Computed values

Calculations on Sn3Ge2CPb2 (R3m) with r2SCAN yield a volume of 29.0 Å³ per atom.
Calculations on monoclinic Cd3HgSTe3 (Pm) (6 GPa) with PET-OMat-S (machine-learned potential) (remark: without LO-TO splitting) yield a top optical phonon of 277 cm⁻¹.
Calculations on monoclinic Y4Te3SeS3 (C2) with vdW-DF-cx yield a volume of 27.5 Å³ per atom.
With MACE-MPA-0 (machine-learned potential), we obtain for hexagonal SrNi2Ge (P6_3/mmc) a volume of 19.9 Å³ per atom.
Calculations on orthorhombic Hf3ZrN2 (Amm2) (in the unit cell of ZrTi3N2) with mBEEF yield a density of states within about 0.2 eV of the Fermi level of 0.436 states/eV per atom.
Calculations on Ba3OS2 (P-3m1) with SevenNet-0 (machine-learned potential) (remark: without LO-TO splitting) yield a top optical phonon of 273 cm⁻¹.
With r2SCANh+SOC, we obtain for Sr2SnO4 (Cmce) a volume of 14.7 Å³ per atom.
Calculations on monoclinic SrCa2PbTeSe3 (Pm) with GW (G0W0 from HSE06) yield a computed band gap of 3.28 eV.
Calculations on tetragonal Y4Zr (I4/m) with PBEsol yield a volume of 28.6 Å³ per atom.
Calculations on CrCoNi2 (P4/mmm) (on the lattice of CrCoPt2) with WC yield a density of states within about 0.2 eV of the Fermi level of 2.059 states/eV per atom, a mean Fermi velocity of 1.724 10⁵ m/s, a spin polarisation near the Fermi level of 3.21 % and a largest spin moment on one atom of 2.753 μB.
Calculations on tetragonal Pd2InAl (P4/mmm) with TPSS yield an energy of formation of -0.71 eV per atom.
With PBEsol, we obtain for monoclinic NaGaSe2O8 (C2/m) a hole mass (harmonic mean over directions) of 1.968 m_e, a shear modulus (Hill average) of 27.31 GPa, a Young's modulus (Hill average) of 65.97 GPa, a Poisson's ratio (Hill average) of 0.208 and a longitudinal speed of sound in a polycrystal of 4.329 km/s.